PBEsol predicts that Si: silicon with 2 O added, structure 0fd51a has an energy from the start of -0.69 eV.